First-principles data

Crystal, Space group, Functional, Remark, Alloy formation enthalpy from the Pmm2 parent compounds In6PSb5 and Al6PSb5 [meV per atom]
Al4In2PSb5, Aem2, N12-SX, doubtful: it includes the strain energy of another functional's geometry, 1.099